Calculated properties

| compound | system | functional | remark | result |
|---|---|---|---|---|
| aqueous cleavage of the Ge-Ge bond of Ge(OGeH3)2(GeH3)-GeH3 (a cluster model of germanium under its native oxide) by HF | 3 additional explicit water molecules, 1 M etchant, associative mechanism | PBE0-D3(BJ)/SMD//B3LYP-D4 | this method missed its lab check; no saddle was found, so a constrained structure stands in for it | Gibbs energy change from the separated reactants to transition state 2 (Ge–Ge bond scission) at 25 °C 127.1 kJ mol⁻¹ |
| oxidation of the In–As bond in the InAs cluster model In(OH)2(H2O)-AsH2 by H2O2 in aqueous solution | stepwise oxidative pathway, 1 M etchant, 6 added explicit waters | ωB97M-V/C-PCM//B3LYP-D4 | this method missed its lab check; probably too high, as this functional overestimates saddles with a long O-O bond; includes the metal's uptake of water; the metal may hold too few waters | TS2 free energy at 25 °C referenced to infinitely separated reactants (As-O bond making, In-As and O-O bond breaking, H transfer) 77.2 kJ mol⁻¹ |
| the aqueous cleavage of the Hf-O bond of Hf(OH)3-OAl(OH)2(H2O) (a cluster model of doped or mixed HfO2) by F⁻ | 3 further explicit waters, etchant at 1 mol/L, a path on which the metal first binds the new group | r2SCAN-D4/SMD//B3LYP-D4 | this method missed its lab check; includes the metal's uptake of water; the metal may hold too few waters; forms with a further bridge, which can be much lower, were left out | relative free energy of TS2 at 25 °C (Hf-O cleavage, separated reactants taken as zero) -53.2 kJ mol⁻¹ |
| F⁻-mediated splitting of WO2(OH)-OWO2OH (WO3 model cluster) at its W–O bond under aqueous conditions | with 3 extra explicit water molecules and 1 M etchant, route where the new group first attaches to the metal | DLPNO-CCSD(T)/CBS//B3LYP-D4 plus ωB97M-V/SMD solvation | this method missed its lab check; no saddle was found, so a constrained structure stands in for it; includes the metal's uptake of water; the metal may hold too few waters; forms with a further bridge, which can be much lower, were left out | relative free energy of TS2 at 25 °C (W-O cleavage, separated reactants taken as zero) -24.6 kJ mol⁻¹ |
| breaking of the silicon-silicon bond in SiH2(SiH3)-SiH3 (a molecular model of silicon) by the OH⁻ ion in water | no explicit water beyond the model, etchant concentration 1 mol·L⁻¹, associative mechanism | PBE0-D3(BJ)/SMD//B3LYP-D4 | this method missed its lab check; no saddle was found, so a constrained structure stands in for it; with so few waters the separated reactants lie too high, so the etchant seems too reactive | Gibbs energy change from the separated reactants to transition state 2 (Si–Si bond scission) at 25 °C 6.4 kJ mol⁻¹ |
| F⁻-mediated splitting of SiF3-OSiH3 (SiO2 model cluster) at its Si–O bond under aqueous conditions | no explicit water beyond the model, etchant concentration 1 mol·L⁻¹, associative mechanism | ωB97M-V/SMD//B3LYP-D4 | this method missed its lab check; no saddle was found, so a constrained structure stands in for it; with so few waters the separated reactants lie too high, so the etchant seems too reactive | relative free energy of TS2 at 25 °C (Si-O cleavage, separated reactants taken as zero) 33.1 kJ mol⁻¹ |
| oxidative attack of peracetic acid on the Si–Ge bond of Si(OH)3–Ge(GeH3)3 (a cluster mimicking SiGe) in aqueous medium | stepwise oxidative pathway, 1 M etchant, 3 added explicit waters | PBE0-D3(BJ)/SMD//B3LYP-D4 | this method missed its lab check; in ωB97M-V/SMD it lies below a neighboring minimum, so is no barrier from that side | ΔG of TS2 vs. separated reactants (H transfer, 25 °C) 52.5 kJ mol⁻¹ |
| Si(OH)3-Si(GeH3)3/HF2⁻ etch reaction (SiGe cluster model, Si-Si bond breaking, aqueous) | 3 additional explicit water molecules, 1 M etchant, associative mechanism | ωB97M-V/C-PCM//B3LYP-D4 | this method missed its lab check; the vibrations don't confirm a saddle | Gibbs energy change from the separated reactants to transition state 2 (Si–Si bond scission) at 25 °C 29.7 kJ mol⁻¹ |
| aqueous H2O2/F⁻ oxidation of the Si-H bond, with Si(SiH3)(OH)2-H as a cluster model of silicon | 3 additional explicit water molecules, 1 M preassociated etchant, stepwise oxidation | ωB97M-V/SMD//B3LYP-D4 | this method missed its lab check; probably too high, as this functional overestimates saddles with a long O-O bond | free energy of the second transition state with respect to the isolated reactants, H–O bond making, Si–H bond breaking, O–O bond breaking and 2 H transfers, 25 °C 102.5 kJ mol⁻¹ |
| cleavage of the Zr-O bond in Zr(OSiH3)2(OH)-OSiH3 (a model cluster for Zr silicate) by aqueous H3PO4 | with 3 extra explicit water molecules and 1 M etchant, route where the new group first attaches to the metal | PBE0-D3(BJ)/SMD//B3LYP-D4 | this method missed its lab check; in ωB97M-V/SMD it lies below a neighboring minimum, so is no barrier from that side; includes the metal's uptake of water; the metal may hold too few waters; forms with a further bridge, which can be much lower, were left out | ΔG of TS2 vs. separated reactants (H transfer, 25 °C) -42.1 kJ mol⁻¹ |
| oxidation of the Si-Si bond in the silicon cluster model Si(OH)3-SiH2OH by H2O2 in aqueous solution | stepwise oxidative pathway, 1 M etchant, 3 added explicit waters | ωB97M-V/SMD//B3LYP-D4 | this method missed its lab check; in ωB97M-V/SMD it lies below a neighboring minimum, so is no barrier from that side | ΔG of TS2 vs. separated reactants (H transfer, 25 °C) 60.6 kJ mol⁻¹ |
| reaction in water in which HO2⁻ retains its O–O bond while cleaving the Si–O bond of a Si(OSiH3)2(OH)-OH cluster used to model SiO2 | 3 additional explicit water molecules, 1 M etchant, associative mechanism | ωB97M-V/C-PCM//B3LYP-D4 | this method missed its lab check; in ωB97M-V/SMD it lies below a neighboring minimum, so is no barrier from that side | ΔG of TS2 vs. separated reactants (H transfer, 25 °C) 37.8 kJ mol⁻¹ |